Computed values

crystal  symmetry  functional  result
AlFe6Si  P4/mmm  PET-OMat-S (machine-learned potential)  G_VRH 58.99 GPa; aggregate Young's modulus Y (VRH) 156.4 GPa; elastic stiffness coefficient c11 176.1 GPa; elastic stiffness coefficient c12 134.8 GPa; elastic stiffness coefficient c13 137.3 GPa; elastic stiffness coefficient c33 176.5 GPa
LiAs3O8  C2/m  evGW@r2SCAN  calculated band gap Eg 4.93 eV